Computed values

1. Rb4BeP2 (R-3m): r2SCAN meta-GGA volume per atom 36.2 Å3/atom
2. monoclinic As1 In1 S1 (No. 11): DFT (PBEsol) volume per atom 21.4 Å3/atom
3. monoclinic Au2 Ga4 Sr3 (No. 12): r2SCAN meta-GGA volume per atom 25.1 Å3/atom
4. InAl3P3Sb (Cm): PET-OMAD-S (machine-learned potential) volume per atom 23.6 Å3/atom